NaLi3O2 in Ia-3; DFT (r2SCAN); formation energy per atom -1.75 eV atom⁻¹
AgGaP2S6 in #5; r2SCAN+rVV10; formation energy per atom -0.40 eV atom⁻¹
Rh2MnSb in I4/mmm; DFT (r2SCAN); formation energy per atom -0.50 eV atom⁻¹
SrReO4 in #88; DFT (r2SCAN); formation energy per atom -2.37 eV atom⁻¹
spinel CuRh2S4 in Fd-3m; DFT (r2SCAN); formation energy per atom -0.58 eV atom⁻¹
Y4Rh3O4(OH)2Se2S2 in #164; r2SCAN+D4; formation energy per atom -2.22 eV atom⁻¹
Y6Zr3O13Cl2F2 in #166; r2SCAN+rVV10; formation energy per atom -3.79 eV atom⁻¹
AgCuReCl6 in #146; r2SCAN+rVV10; formation energy per atom -0.79 eV atom⁻¹
NaCl-type ThN; r2SCAN+rVV10; formation energy per atom -1.80 eV atom⁻¹ [expt.: formation enthalpy = -93.5 kcal/mol (single crystal, 298 K)]
LiNbO3-type PbNiO3; hybrid DFT (HSE06); formation energy per atom -1.05 eV atom⁻¹
Ni7MnO8 in #225; r2SCAN+U; formation energy per atom -1.32 eV atom⁻¹
KNaLaNbO5 in P4/nmm; DFT (r2SCAN); formation energy per atom -2.94 eV atom⁻¹
Sc4ON3 in #221; DFT (r2SCAN); formation energy per atom -2.50 eV atom⁻¹
RbW3O7F5 in C2/m; r2SCAN+rVV10; formation energy per atom -2.61 eV atom⁻¹
CdIn2SnP4 in #121; r2SCAN+rVV10; formation energy per atom -0.26 eV atom⁻¹
FeRuSi2 in #225; DFT (r2SCAN); formation energy per atom -0.39 eV atom⁻¹
Rb5AuSe2 in #140; r2SCAN+rVV10; formation energy per atom -1.00 eV atom⁻¹
ZnAl2P4H4 in I-4; HSEsol; formation energy per atom -0.32 eV atom⁻¹
Sr2AlV2O9 in #11; r2SCAN+U; formation energy per atom -2.84 eV atom⁻¹
Rh2O3 in #206; DFT (r2SCAN); formation energy per atom -0.76 eV atom⁻¹ [expt.: Rh2O3 (phase not stated): formation enthalpy = -91.5 kcal/mol (298 K)]
Ta2WSi4As2 in #139, no spin; r2SCAN+rVV10; formation energy per atom -0.33 eV atom⁻¹
Cd15Zn16GaPTe31 in Cm; HSEsol; formation energy per atom -0.54 eV atom⁻¹
CsLa(CO3)2 in #15; DFT (r2SCAN); formation energy per atom -2.31 eV atom⁻¹
Rh2GeAs in #31; DFT (r2SCAN); formation energy per atom -0.59 eV atom⁻¹
LuBi2InS6 in Pmn21; r2SCAN+rVV10; formation energy per atom -0.99 eV atom⁻¹
MnIn17Ga18As35Se in #6; r2SCAN+rVV10; formation energy per atom -0.38 eV atom⁻¹
MgIn2As2 in #194; hybrid DFT (HSE06); formation energy per atom -0.36 eV atom⁻¹
Hf10Ge6N in #162, no spin; DFT (r2SCAN); formation energy per atom -0.33 eV atom⁻¹
MgS5Cl4 in P1; r2SCAN+rVV10; formation energy per atom -0.69 eV atom⁻¹
V3Ni10Cu5Pb2 in #38; DFT (r2SCAN); formation energy per atom -0.12 eV atom⁻¹
HgBrCl in Pnma; r2SCAN+rVV10; formation energy per atom -0.68 eV atom⁻¹
NaCu3HfSnO6 in #5; DFT (r2SCAN); formation energy per atom -1.81 eV atom⁻¹